Computed values

Calculations on AgSn2TeS3 (R-3m) with r2SCAN+rVV10 yield a conduction-band effective mass of 0.58 m0.
With r2SCAN+U, we obtain for Ca2FeTaO6 (P21/m) a conduction-band effective mass of 5.80 m0.
Calculations on K3NaZr2Te6 (C2/m) with r2SCAN+rVV10 yield a conduction-band effective mass of 1.60 m0.
With DFT-r2SCAN, we obtain for NaZnPuO5 (C2/c) a conduction-band effective mass of 3.20 m0.
With DFT-r2SCAN, we obtain for Ti(SeO3)2 (#14) a conduction-band effective mass of 2.00 m0.
Calculations on Cs2PuS3 (#11) with r2SCAN+rVV10 yield a conduction-band effective mass of 26.00 m0.
With r2SCAN+rVV10, we obtain for C10H24Cl2GeP2 (#15) a conduction-band effective mass of 1.90 m0.
With r2SCAN+rVV10, we obtain for Pr2TeS2 (P-3m1) a conduction-band effective mass of 0.55 m0.
With DFT-r2SCAN, we obtain for Li4GeSiO6 (#5) a conduction-band effective mass of 0.68 m0.
Calculations on Tl2CoGeO6 (#146) with r2SCAN+U yield a conduction-band effective mass of 0.21 m0.
With r2SCAN+rVV10, we obtain for Rb3Nd2AcS6 (#12) a conduction-band effective mass of 0.58 m0.
With r2SCAN+U, we obtain for magnesiochromite (magnesium chromite) a conduction-band effective mass of 1.30 m0.
With r2SCAN+rVV10, we obtain for CsZnCmS3 (#63) a conduction-band effective mass of 1.20 m0.
Calculations on hexagonal lithium cadmium borate with DFT-r2SCAN yield a conduction-band effective mass of 0.50 m0.
Calculations on raspite (PbWO4) (P21/c) with DFT-r2SCAN yield a conduction-band effective mass of 3.50 m0.
Calculations on NaGdPd2F8 (#97) with DFT-r2SCAN yield a conduction-band effective mass of 1.90 m0.
Calculations on Hg(ClO3)(OH) (#57) with r2SCAN+rVV10 yield a conduction-band effective mass of 1.10 m0.
Calculations on NiSb(PO4)2 (P21/m) with r2SCAN+U yield a conduction-band effective mass of 1.50 m0.
With r2SCAN+U, we obtain for La438 (#139) a conduction-band effective mass of 3.30 m0.
With r2SCAN+rVV10, we obtain for Cs3NaHg2Cl8 (#164) a conduction-band effective mass of 0.59 m0.
With r2SCAN+U, we obtain for Rb2NaFeO3 (#67) a conduction-band effective mass of 1.10 m0.
Calculations on K3NaCu2H6 (#164) with DFT-r2SCAN yield a conduction-band effective mass of 0.99 m0.
With r2SCAN+rVV10, we obtain for NaPuCl6 (#162) a conduction-band effective mass of 23.00 m0.
With r2SCAN+rVV10, we obtain for Tl3AsS3 (#160) a conduction-band effective mass of 0.43 m0.